First-principles data

- Co4GaAl3 (space group Pmmm), Ge substituting for Al (site 2 of 2), 1 in 12: DFT-LDA (remark: doubtful: it includes the strain energy of another functional's geometry) substitution energy 1.02 eV
- ordered SnS0.5Se1.5 (space group Cm), 2D sheet, number of layers: 2: TASK (remark: doubtful) ionization energy 6.33 eV
- Bi3Sb3S2Te7 (space group P1), sheet, 1 layer: r2SCAN+D3(BJ) mean electron mass 0.23 m_e
- ordered K1.5Na1.5Bi (space group P3m1), substitutional rubidium on the potassium site (next to 4 Bi, 1 K and 6 Na), 1 in every 12 substituted: DFT (PBEsol) substitution energy 0.13 eV
- Cd2SnS2Se (space group P3m1), neutral tin-site vacancy, 24 atoms per supercell, pure elements as reference: vdW-DF2 (remark: doubtful: it includes the strain energy of another functional's geometry) defect formation energy 0.38 eV
- ordered Mg0.5Zn0.5Se0.75Te0.25 (space group Cm): HSEsol calculated widest gap near the Fermi level 2.305 eV, calculated gap between filled and empty levels 2.305 eV
- Fe2Sn13 (space group P-1), (001) surface, 15.7 Å film: HSE06 hybrid DFT work function 4.42 eV
- Rh5NiIn6 (space group P2/m): optB88-vdW density of states within about 0.4 eV of the Fermi level 0.446 states/eV per atom